formula & symmetry & method & magnetization M [μB per atom] \\
\hline
Rb$_2$Cd$_{17}$ & R-3m & r2SCAN & 0.00 \\